[r2SCAN+rVV10] α-cristobalite SiO2(101) with 4.9 single silanols per nm², gain peak (mostly the Si-O stretch of O bonded to Mg and Si) in the infrared difference spectrum (after less before, reacting groups only, field normal to the surface, 20 cm-1 line width) of the step Mg-O-H* + Hf(NMe2)4 → Mg-O-Hf(NMe2)3* + HNMe2 (earlier: MgCp2 binds at O-H and loses Cp as CpH, then H2O replaces the grafted group's Cp with OH, releasing CpH), 1.6 nm² cell (remark: such values missed their lab check in r2SCAN+rVV10; other bonds also changed, which the equation doesn't show; the product may have lower forms): harmonic wavenumber = 1116 cm⁻¹